DFT results

Compound & Case & Functional & Remark & Calculated electronic gap of the starting thin slab model, counting surface states [eV] & HOMO level of the slab before the etch step (E_vac = 0) [eV] & Vacuum-aligned LUMO level of the starting slab [eV] \\
\hline
Si0.5Ge0.5(100)-(2×1), with one H on each dimer atom & etch step (*Si)Ge(OH)3 + H2O(g) + H2O(g) → *SiH + Ge(OH)4(g) + H2O(g) (H2O breaking the last Ge-Si back bond, with a second H2O as the proton's relay; once the site has reacted with 2 H2O), at the Ge that starts bonded to O at 1.78, O at 1.79, O at 1.80 and Si at 2.40 Å, whose 2.40 Å bond breaks, 1.22 nm² cell & HSE06-D3(BJ)//r2SCAN+rVV10 & its k-points omit Γ, so the gap may be too wide; one random arrangement of the alloy & 2.22 & -5.25 & -3.03 \\